First-principles data

At the r2SCAN level, the (11-20) face of Tl2S3 in P3m1, #156 shows a surface energy of 0.35 J/m².
According to r2SCAN, Ba16O17 in I4/mmm, #139 has a magnetic moment per atom of 0.00 μB/atom.
At the r2SCAN level, the (111) face of Hf2SiN4 in Fd-3m, #227 (remark: perhaps lowered by a distortion) shows a surface energy of 1.59 J/m².
According to r2SCAN+rVV10, TiSn7O16 in C2 has a magnetic moment per atom of 0.00 μB/atom.
At the r2SCAN+rVV10 level, spinel Cd2SiO4 shows a theoretical minimum direct energy gap of 1.87 eV.
According to a fit to the RPA's screening (on r2SCAN's bands), ZnBe2O3 in Cmc21 has a screening parameter μ of 1.51 Å⁻¹.
According to r2SCAN, the (01-14) face of Ti4ON in P-3m1, #164 has an electron work function of 3.52 eV.
At the r2SCAN level, ScPtAl in P63/mmc shows an average volume per atom of 17.1 Å3/atom.
At the r2SCAN level, Pd3W in I4/mmm, #139 shows a ΔHf of 0.01 eV atom⁻¹.
According to r2SCAN, AuNb2TaC2S in R3m, #160 has an average volume per atom of 14.2 Å3/atom.
According to a fit to the RPA's screening (on r2SCAN's bands), Mg2SeS in R-3m has a screening parameter μ of 1.26 Å⁻¹.
According to r2SCAN+rVV10, against HSE06's band edges, H_i in In2PdI8 in C2/m, #12 has a distance of the deepest charge transition level from the closer band edge of 0.82 eV, a donor ionization energy ΔED from the conduction band edge of 0.82 eV and a formation energy of interstitial H⁺ with the Fermi level at the valence band maximum of 0.36 eV.